At the r²SCAN with semicore states level, a Zn atom (bonded to 4 O at 1.91 to 2.03 Å) in non-crystalline In–Ga–Zn oxide with [In]:[Ga]:[Zn] = 2:1:2 (defect-free quenched configuration #3) (remark: such values missed their lab check; a learned potential made the glass) shows a quadrupole coupling C_Q of ⁶⁷Zn of 8.2 MHz.